[DD-RSH-CAM with spin-orbit coupling] LiAlGeTe₄ (space group I4̄): theoretical band gap = 1.32 eV
[HSE06 hybrid DFT] Al₂GeS (space group I4̄2d): theoretical band gap = 1.77 eV